Simulation summary

- tetragonal P42/nmc ZrO2, -3% biaxial strain relative to the polar phase's (111) plane, lowest-energy orientation for this phase: r2SCAN+rVV10 (remark: the tetragonal cell is distorted, and is tetragonal only on average) mean qB(Zr) 2.68 e, mean qB(O) -1.34 e